Computed values

reduced-density amorphous InGaZnO₄ (ρ = 4.75 g cm⁻³), Zn atom (bonded to 4 O; 3.54 Å from the defect) at an O vacancy (charge 0; the missing O was bonded to 1 In and 3 Zn; nearest metals Zn at 1.6 Å, In at 1.6 Å, Zn at 2.3 Å, Zn at 3.0 Å and Zn at 3.1 Å); LAK on r²SCAN geometries (remark: such values missed their lab check; a learned potential made the glass; includes a lasting rearrangement of the glass; the sign means little, as η is near 1); quadrupole coupling C_Q of ⁶⁷Zn 23.6 MHz